1. hexagonal Al3 C5 Zr3 (P63/mmc, no. 194), ε = -1.5% along [1-100], all other strain components zero: PBE calculated energy gap 0.00 eV; vs experiment: unstrained Al3 C5 Zr3 (P63/mmc): band gap 0 eV (metallic, no gap)
2. rhombohedral barium titanium oxide: GW (G₀W₀@LDA) calculated energy gap 4.34 eV; vs experiment: BaTiO3 (perovskite): band gap 3.4 eV (thermal gap (electron-hole ionisation enthalpy), extrapolated to 0 K)